First-principles data

Q: What does PBEsol on HSE06 geometries give for the zinc-vacancy pair (Zn_Al–V_N) in aluminium nitride (charge +1, spin 1/2, about Cs symmetry, nucleus: N with 4 Al at 1.85 to 1.91 Å, 1.85 Å from the atom with the most spin, mean of 2 alike)?
A: The isotropic part of the nitrogen-14 hyperfine tensor is 4.49 MHz, the nitrogen-14 anisotropic hyperfine parameter (A∥ − a)/2 is 1.47 MHz, the quadrupolar coupling constant CQ for nitrogen-14 is 0.43 MHz and the spin-up minus spin-down electron count in the atom's Voronoi cell is 0.029 electrons.